Experiment gives ZnTiO3 (R-3) a band gap of 3.1 eV. TPSS predicts that ilmenite-type ZnTiO3 in No. 148 has a calculated Eg^dir of 3.182 eV.
Experimentally, bulk HgSe (F-43m) has a band gap of 0.0 eV (zero-gap material). DFT-HSE06 predicts that the (110) surface of zinc-blende HgSe in F-43m (8.7 Å film) has a calculated Eg^dir of 1.279 eV.